crystal, space group, case, method, average nearest-neighbor distance around Ni (CN = 6) [Å]
YNiIr, Pma2, 2 + 2 superlattice, PBEsol, 2.556